We ran rev-vdW-DF2 on Nb(N(CH3)2)2 adsorbed on Si-terminated NbSi2(10-12) and found that its net adsorbate charge (Bader partitioning of the electron density) is -0.46 e, its ΔWF on adsorption, 1.53 nm² per adsorbate is -1.03 eV and its largest harmonic frequency of the adsorbed species is 3018 cm⁻¹.

When Ti(OiPr)4 adsorbed on Ru(0001), with a full layer of H in fcc hollows (coverage 0.63 per nm², intact) is calculated with r2SCAN+rVV10, the Bader net charge on the adsorbed molecule or its fragments is -0.01 e and the work function change upon adsorption is -0.91 eV.

We ran rev-vdW-DF2 on CH3NHC adsorbed on Rh(111) and found that its net adsorbate charge (Bader partitioning of the electron density) is -0.06 e, its ΔWF on adsorption, 1.01 nm² per adsorbate is -0.98 eV and its largest harmonic frequency of the adsorbed species is 3440 cm⁻¹.

We ran r2SCAN+rVV10 on atomic O adsorbed on Cu(100), with half a layer of Cl in fourfold hollows (c(2×2)) (surface concentration 0.99E14 cm-2) and found that its Bader net charge on the adsorbed molecule or its fragments is -1.12 e, its work function change upon adsorption is 0.29 eV and its absolute Hirshfeld spin moment of the adsorbate is 0.00 μ_B.